{"formula": "wurtzite zinc monosulfide (10-10)", "case": "13.1 Å thick film", "xc": "PBE", "ionization potential (IP) [eV]": 5.96, "experiment": "ZnS (phase not stated): ionisation energy = 7.5 eV (photothreshold)"}
{"formula": "BaCP2 (10-10)", "sg": "R-3m", "case": "9.0 Å thick film", "xc": "PBE", "computed direct band gap [eV]": 1.083}
{"formula": "GaFe2N (100)", "sg": "P21", "case": "12.2 Å thick film", "xc": "PBE", "remark": "doubtful", "magnetic moment per atom [μB/atom]": 0.53}
{"formula": "Ca2ScVO6", "sg": "I4/m", "xc": "PBE", "average electron effective mass [m0]": 1.00}
{"formula": "thortveitite-type YPS", "case": "Ga on the Si site (Ga_{Si}), with 25% gallium", "xc": "PBE", "computed max. energy gap near EF [eV]": 4.598, "computed gap between the highest occupied and lowest unoccupied levels [eV]": 0.000}
{"formula": "PdCo2", "sg": "Immm", "case": "neutral Co-on-Pd antisite (Co_{Pd}), 27-site supercell", "xc": "PBEsol", "DOS near EF (about ±0.4 eV) [states/eV per atom]": 1.089, "near-EF spin polarization [%]": -69.12, "total spin magnetic moment of the cell [Bohr magnetons]": 35.88, "largest local magnetic moment (spin contribution) [Bohr magnetons]": 1.779}
{"formula": "Hg5CdSe6", "sg": "Pm", "xc": "r2SCAN", "remark": "doubtful: it includes the strain energy of another functional's geometry", "E_form [eV/atom]": -0.33}
{"formula": "gallium bismide (GaBi)", "case": "slab model of the (110) surface, t ≈ 13 Å, outermost Bi atoms replaced with As", "xc": "PBEsol", "E_vac − EF [eV]": 4.56}